r²SCAN+rVV10 predicts that RbFe$_{2}$Se$_{3}$ (Cmcm) has a net moment of 0.0 μB/atom.
r²SCAN+rVV10 predicts that ZnMnGa$_{4}$Se$_{8}$ (P$\bar{4}$) has a net moment of 0.0 μB/atom.
r²SCAN+U gives GeVO$_{4}$ (Cmmm) a net moment of 0.0 μB/atom.
r²SCAN predicts that Ba6Os2ON6 (R-3) has a net moment of 0.1 μB/atom.
r²SCAN+U gives MnAlCrO4 (Imma) a net moment of 0.3 μB/atom. When MnAlCrO4 (spinel, Fd-3m) is measured, the saturation moment per atom is 0.179 μB (0 K).
r²SCAN+U predicts that CuCo(PO$_{4}$)$_{2}$ (P2$_{1}$/m) has a net moment of 0.0 μB/atom.
r²SCAN+U predicts that BaMnF5 (P212121) has a net moment of 0.6 μB/atom.
r²SCAN+U gives Mg3NiO4 (Pm-3m) a net moment of 0.0 μB/atom.